Calculated properties

Within DFT (r2SCAN), Hf₂ON₂ (space group I4/mmm) is found to have a calculated least direct gap with spin-orbit coupling of 2.60 eV.
A H interstitial defect in bismuthinite (Bi₂S₃) (space group Pnma) was studied in r²SCAN+rVV10 with HSE06 band edges, where its transition level above valence band (+1/-1) equals 1.71 eV and its transition level below conduction band (+1/-1) equals 0.28 eV.